r²SCAN with HSE06's shift run on melt-quenched amorphous hafnium strontium lanthanum barium oxide (Hf₀.₄₈Sr₀.₂₂La₀.₂Ba₀.₁O₁.₅₈) (remark: a learned potential made the glass) finished: calculated Tauc bandgap E_g = 5.33 eV, n at 633 nm = 1.963
r²SCAN with HSE06's shift run on amorphous N47Si27B15H11 at 2.156 g/cm³ (remark: a learned potential made the glass; this method failed a lab check: refractive index) finished: n at 633 nm = 1.889
r²SCAN+rVV10 run on melt-quenched amorphous SiB₂.₁₂₅N₃.₁₂₅ (density 3.116 g/cm³) (remark: a learned potential made the glass) finished: modulus of elasticity = 363 GPa, average bond length d_avg = 1.611 Å, formation energy relative to the pure elements = -0.879 eV per atom, P = 8.3 GPa
r²SCAN run on a-Fe-Co-B-Si (31 at.% Co, 20 at.% B and 10 at.% Si, balance Fe) (remark: a learned potential made the glass) finished: dens. = 7.344 g/cc, mean coordination number = 12.2, average bond length d_avg = 2.444 Å, formation energy relative to the pure elements = -0.0597 eV per atom
r²SCAN run on amorphous Co72B22Cr6 (remark: a learned potential made the glass) finished: dens. = 8.148 g/cc, mean coordination number = 12.2, average bond length d_avg = 2.402 Å, formation energy relative to the pure elements = 0.0509 eV per atom
r²SCAN+rVV10 run on melt-quenched amorphous silicon boron oxide (Si₀.₅₈B₀.₄₂O₁.₇₉) (remark: a learned potential made the glass) finished: dens. = 2.081 g/cc, modulus of elasticity = 43.6 GPa, average cation coordination = 3.58, average bond length d_avg = 1.530 Å, formation energy relative to the pure elements = -2.80 eV per atom
r²SCAN run on melt-quenched amorphous hafnium lutetium silicon oxide (Hf₀.₅Lu₀.₃₉Si₀.₁₁O₁.₈₀₅) (remark: a learned potential made the glass) finished: total dielectric constant (electronic + ionic) = 15.9
r²SCAN+rVV10 run on melt-quenched amorphous lanthanum titanium zirconium hafnium oxide (La₀.₂₇Ti₀.₂₅Zr₀.₂₅Hf₀.₂₃O₁.₈₆₅) (remark: a learned potential made the glass) finished: dens. = 6.195 g/cc, modulus of elasticity = 115 GPa, average cation coordination = 6.43, average bond length d_avg = 2.199 Å, formation energy relative to the pure elements = -3.65 eV per atom
r²SCAN+rVV10 run on amorphous Hf57Nb43 oxide (remark: a learned potential made the glass) finished: dens. = 7.068 g/cc, modulus of elasticity = 118 GPa, average cation coordination = 6.12, average bond length d_avg = 2.059 Å, formation energy relative to the pure elements = -3.31 eV per atom
r²SCAN with HSE06's shift run on melt-quenched amorphous lanthanum titanium hafnium oxide (La₀.₇₂Ti₀.₁₈Hf₀.₁O₁.₆₄) (remark: a learned potential made the glass) finished: calculated Tauc bandgap E_g = 4.77 eV, n at 633 nm = 2.083
r²SCAN+rVV10 run on melt-quenched amorphous AsTe₉ (remark: a learned potential made the glass) finished: dens. = 5.656 g/cc, modulus of elasticity = 19.0 GPa, mean coordination number = 2.32, formation energy relative to the pure elements = 0.127 eV per atom
r²SCAN with HSE06's shift run on melt-quenched amorphous Se-Te-Ge (44 at.% Te and 11 at.% Ge, balance Se) (remark: a learned potential made the glass) finished: n at 1550 nm = 3.769
r²SCAN+rVV10 run on melt-quenched amorphous Zr-Ti-Hf-O (cation ratio Zr:Ti:Hf = 51:32:17) (remark: a learned potential made the glass) finished: dens. = 5.707 g/cc, modulus of elasticity = 135 GPa, average cation coordination = 6.33, average bond length d_avg = 2.078 Å, formation energy relative to the pure elements = -3.56 eV per atom
r²SCAN run on melt-quenched amorphous zinc gallium tin oxide (Zn₀.₆₉Ga₀.₁₉Sn₀.₁₂O₁.₂₁₅) (remark: a learned potential made the glass) finished: total dielectric constant (electronic + ionic) = 14.3
HSE run on melt-quenched amorphous silicon yttrium aluminum oxide (Si₀.₅₅Y₀.₃₆Al₀.₀₉O₁.₇₇₅) (remark: a learned potential made the glass) finished: calculated band gap including tail states = 5.84 eV
r²SCAN run on a-Co-B-Fe-Ta (21 at.% B, 15 at.% Fe and 6 at.% Ta, balance Co) (remark: a learned potential made the glass) finished: dens. = 9.007 g/cc, mean coordination number = 12.0, average bond length d_avg = 2.439 Å, formation energy relative to the pure elements = -0.00272 eV per atom
r²SCAN with HSE06's shift run on melt-quenched amorphous tin tungsten indium oxide (Sn₀.₇₁W₀.₁₈In₀.₁₁O₂.₁₂₅) (remark: a learned potential made the glass) finished: calculated Tauc bandgap E_g = 3.15 eV, n at 633 nm = 2.054
HSE run on melt-quenched amorphous S-Ge-As-Ga (34 at.% Ge, 11 at.% As and 7 at.% Ga, balance S) (remark: a learned potential made the glass) finished: calculated E_g excluding tail states = 2.23 eV
r²SCAN run on melt-quenched amorphous SiAlON (26.4 at.% Si, 15.5 at.% Al, 22.7 at.% O and 35.5 at.% N) (remark: a learned potential made the glass) finished: total dielectric constant (electronic + ionic) = 8.58
r²SCAN with HSE06's shift run on melt-quenched amorphous Si₃Te₇ (remark: a learned potential made the glass; this method failed a lab check: Tauc gap, between like materials) finished: calculated Tauc bandgap E_g = 1.26 eV
r²SCAN+rVV10 run on melt-quenched amorphous Sb-Se-Te-Ge (33 at.% Se, 22 at.% Te and 10 at.% Ge, balance Sb) (remark: a learned potential made the glass) finished: dens. = 5.396 g/cc, modulus of elasticity = 19.6 GPa, mean coordination number = 2.68, average bond length d_avg = 2.698 Å, formation energy relative to the pure elements = -0.0879 eV per atom
r²SCAN run on melt-quenched amorphous Si₀.₃₄₅C₀.₁₉N₀.₄₆₆:H (42 at.% H, density 2.480 g/cm³) (remark: a learned potential made the glass) finished: total dielectric constant (electronic + ionic) = 6.45
r²SCAN+rVV10 run on melt-quenched amorphous SnGe₂Sb₄Se₃ (remark: a learned potential made the glass) finished: dens. = 5.658 g/cc, modulus of elasticity = 34.0 GPa, mean coordination number = 3.12, average bond length d_avg = 2.719 Å, formation energy relative to the pure elements = -0.0399 eV per atom
r²SCAN+rVV10 run on amorphous Si58Al42 oxide (remark: a learned potential made the glass) finished: dens. = 2.414 g/cc, modulus of elasticity = 80.9 GPa, average cation coordination = 4.09, average bond length d_avg = 1.689 Å, formation energy relative to the pure elements = -3.02 eV per atom